Formula, Space group, Case, Method, Remark, Result
Ge2SSe, -, sheet, HSE03, -, calculated minimum vertical band gap 1.861 eV
Li2CoNiO4, "I-4m2, No. 119", -, GGA-PBEsol, doubtful, highest spin moment of any atom 0.678 μ_B
MoSeTe, "Pm, No. 6", +1.6% equibiaxial strain in (001), rev-vdW-DF2, doubtful, effective mass of electrons 0.78 m_0
HfTa4C5, "Immm, No. 71", "ε_[001] = +1%, uniaxial", r²SCAN, -, a-axis length 3.168 Å; b-axis length 4.495 Å; length of lattice vector c 16.05 Å; crystallographic density Dx 13.99 g/cm^3; mean distance to the closest neighbouring atom 2.240 Å; minimum distance from C to its nearest neighbors 2.236 Å
ordered TaMoS0.5Se3.5, "P3m1, No. 156", -, rev-vdW-DF2, -, average DOS within approximately ±0.4 eV of the Fermi level 0.356 states/eV per atom
AuB3As3, Pm, -, GFN1-xTB (tight binding), -, lowest ω_opt(Γ) (< 0 if imaginary) -153.4 cm⁻¹
ordered Cd0.5Zn0.5BrI, "Pmm2, No. 25", -, LDA, -, calculated minimum vertical band gap 1.827 eV
hcp Fe, P63/mmc, +0.75% biaxial strain in the (10-10) plane, GGA-PBE, doubtful, "average DOS within approximately ±0.2 eV of the Fermi level 1.308 states/eV per atom; mean Fermi speed 3.538 10⁵ m/s; E(ε) − E(0) 2.057 meV/atom; average in-plane normal stress (+ tensile, − compressive) 4.497 GPa"
TiPdAl2, "Fm-3m, No. 225", under 4.5 GPa, GGA-PBE, doubtful, highest spin moment of any atom 0.013 μ_B
ordered GaTe0.25Se0.5S0.25, "P3m1, No. 156", -, SevenNet-l3i5+D3(BJ) (machine-learned potential), -, stiffness matrix element C44 5.32 GPa
KYS2, "R-3m, No. 166", -1.5% equibiaxial strain in (0001), GGA-PBE, -, "E(ε) − E(0) 3.816 meV/atom; average in-plane normal stress (+ tensile, − compressive) -1.587 GPa"
ordered SbP0.5As1.5Ga, "R3m, No. 160", -, GGA-PBEsol, -, crystallographic density Dx 5.044 g/cm^3; mean distance to the closest neighbouring atom 2.528 Å; a-axis length 3.942 Å; length of lattice vector c 46.86 Å; avg. NN distance at the Sb site (4 neighbors) 2.776 Å
β-Y2Si2O7, C2/m, -, PET-OMat-S+D3(BJ) (machine-learned potential), without LO-TO splitting, highest Γ-point phonon frequency 1065 cm⁻¹
ordered Zr0.5Hf0.5O2, "P2_1, No. 4", with the lattice vectors of ZrTiO4, r2SCANh, -, calculated electronic band gap 5.55 eV
ordered Hf0.5Ti0.5O2, "Pmn2_1, No. 31", "ε_[010] = +1.5%, uniaxial", GGA-PBEsol, -, effective mass of electrons 0.99 m_0
ordered Mg0.5Zn0.5O, "P4/mmm, No. 123", -, PET-OMAD-S (machine-learned potential), -, atomic volume 9.5 Å^3/atom